First-principles data

formula & space group & functional & remark & energy relative to the Cmm2 structure [meV/atom] \\
\hline
MoRe intermetallic & Cmmm & r2SCAN & doubtful: it includes the strain energy of another functional's geometry & -24.54 \\